Simulation summary

Within GGA-PBEsol, HfAu [P4/nmm] is found to have an electrical resistivity of a square nanowire 8 nm wide at 300 K of 27.7 micro-ohm cm.
Within GGA-PBEsol, Ti3SnC2 [R3m, #160] is found to have an electrical resistivity of a square nanowire 8 nm wide at 300 K of 25.1 micro-ohm cm.